We ran HSE06-D3(BJ)//r2SCAN+rVV10 on the etch step (*N)SiF3 + HF(g) + H2O(g) → *NH + H2O(g) + SiF4(g) (HF breaking the last Si-N back bond, with H2O as the proton's relay; once the site has reacted with 2 HF; the site also has a dative bond to *NH2) on amorphous Si₃N₄ substrate covered with NH₂ at 4.3 per nm² and NH at 4.3 per nm² (reactant geometry at Si: r(Si–F) = 1.61, 1.61, 1.63 Å and r(Si–N) = 1.72, 2.15 Å, scissile bond 1.72 Å, A_cell = 1.16 nm²) (remark: its edge-sharing tetrahedra may be unusually reactive; one patch of a glass that a learned potential made; one site of one small amorphous model; the surface is metastable, as it has a lower form) and found that its calculated E_LUMO − E_HOMO of the reacted thin slab (surface states counted, any gas product removed) is 4.46 eV, its E_HOMO − E_vac of the slab (after the step, any gaseous product desorbed) is -5.30 eV and its lowest unoccupied eigenvalue of the reacted slab, referenced to the vacuum level, with no gas-phase products present is -0.84 eV.

We ran HSE06-D3(BJ)//r2SCAN+rVV10 on the etch step *AlF2 + *O + HF(g) + HF(g) → *AlF2-F + *O-H + HF(g) (HF splitting its H-F bond over AlF2 and O, with a second HF as the proton's relay) on amorphous Al2O3 with 7.2 F per nm² (at a site with one Al that starts bonded to F at 1.65, F at 1.72, O at 1.79 and O at 1.82 Å, 1.11 nm² cell) (remark: one patch of a glass that a learned potential made; one site of one small amorphous model; the product has a lower form; the surface is metastable, as it has a lower form) and found that its calculated E_LUMO − E_HOMO of the reacted thin slab (surface states counted, any gas product removed) is 5.17 eV, its E_HOMO − E_vac of the slab (after the step, any gaseous product desorbed) is -9.09 eV and its lowest unoccupied eigenvalue of the reacted slab, referenced to the vacuum level, with no gas-phase products present is -3.93 eV.

We ran r2SCAN+rVV10 on the etch step (*Si)3Si(OH) + H2O(g) → (*Si)2Si(OH)2 + *SiH (H2O breaking the Si-Si back bond) on Si(111) with a single hydrogen atom chemisorbed on each first-layer silicon atom (computational cell spanning 1.15 nm² in the surface plane) (remark: its k-points omit Γ, so the gap may be too wide) and found that its calculated initial thin-slab band gap including surface states is 1.42 eV, its calculated thin-slab bandgap (transition state, surface states included) is 1.17 eV and its calculated E_gap (thin slab, incl. surface states, products adsorbed) is 1.48 eV.

When the etch step (*Si)2SiF2 + HF(g) → (*Si)SiF3 + *SiH (HF breaking the Si-Si back bond; once the site has reacted with 1 F2) on F-covered Si₀.₅Ge₀.₅(100) surface (2×1, 1 F on each dimer atom) (target Si starting with two Si–F bonds (1.59, 1.59 Å) and two Si–Si bonds (2.33, 2.34 Å), 2.34 Å bond severed, in-plane cell area 1.22 nm²) is calculated with HSE06-D3(BJ)//r2SCAN+rVV10 (remark: its k-points omit Γ, so the gap may be too wide; one random arrangement of the alloy), the calculated initial thin-slab band gap including surface states is 1.91 eV, the E_HOMO − E_vac of the slab before reaction is -7.36 eV, the lowest unoccupied level of the slab relative to the vacuum level before reaction is -5.45 eV, the calculated thin-slab bandgap (transition state, surface states included) is 1.73 eV and the calculated E_gap (thin slab, incl. surface states, products adsorbed) is 2.01 eV.

We ran r2SCAN+rVV10 on the reaction NH2* + aniline → NHPh* + NH3 (surface group's replacement) on AlN(10-10) with NH₂ and H coadsorbed on all surface Al and N sites, respectively (one per site) (calculated in a cell of 0.93 square nanometers) and found that its calculated band gap of the thin slab before the reaction step (surface states included) is 4.14 eV and its calculated electronic gap of the thin slab model with its surface states in the TS structure is 2.95 eV.

When the reaction O-GaMe2* + NH2 → O-GaMe(CH2)* + NH3 (hydrogen abstraction by a radical; following O-H* + GaMe3 → O-GaMe2* + CH4; the grafted Ga is bonded to one O and one OH of the surface) on α-cristobalite SiO2(101) with 4.9 single silanols per nm² (1.63 nm² cell) is calculated with HSE06-D3(BJ)//r2SCAN+rVV10, the calculated band gap of the thin slab before the reaction step (surface states included) is 6.05 eV, the E_HOMO − E_vac of the slab before the reaction step is -7.37 eV, the slab LUMO energy relative to vacuum before the reaction step is -1.32 eV, the calculated electronic gap of the thin slab model with its surface states in the TS structure is 3.17 eV, the calculated thin-slab band gap with surface states for the product surface after any gaseous product has desorbed is 3.86 eV and the energy of the slab's highest occupied state with respect to vacuum after reaction and desorption of any gaseous byproduct is -6.46 eV.

When the etch step (*Cl)2(*N)GaCl → the surface without it + GaCl3(g) (GaCl3 leaving; once the site has reacted with 3 Cl2) on clean (10-10) facet of GaN (computational cell spanning 0.99 nm² in the surface plane) is calculated with r2SCAN+rVV10, the calculated initial thin-slab band gap including surface states is 1.36 eV and the calculated E_LUMO − E_HOMO of the reacted thin slab (surface states counted, any gas product removed) is 1.59 eV.

We ran HSE06-D3(BJ)//r2SCAN+rVV10 on the etch step (*Ge)(*GeH)GeF2 + HCl(g) → (*Ge)GeClF2 + *GeH2 (HCl breaking the Ge-Ge chain bond; once the site has reacted with 1 HF) on Ge(110) with a single hydrogen atom chemisorbed on each first-layer germanium atom (computational cell spanning 1.36 nm² in the surface plane) (remark: its k-points omit Γ, so the gap may be too wide) and found that its calculated initial thin-slab band gap including surface states is 2.41 eV, its E_HOMO − E_vac of the slab before reaction is -5.42 eV, its lowest unoccupied level of the slab relative to the vacuum level before reaction is -3.01 eV, its calculated thin-slab bandgap (transition state, surface states included) is 1.53 eV and its calculated E_gap (thin slab, incl. surface states, products adsorbed) is 1.84 eV.